{"formula": "N vacancy in a stack of amorphous HfO₂ sandwiched between TiN(111) electrodes, with an excess of 5.2 O per nm²", "case": "1.1 angstrom beneath interface no. 1 within the electrode, bonding partners 6 Ti, 8.6×10¹³ per square centimetre", "xc": "LAK", "remark": "one site in one model; includes a wider rearrangement of the stack; not checked against measurements", "E^f at E_F of the metal electrode, vs. N₂ molecules [eV]": 3.12}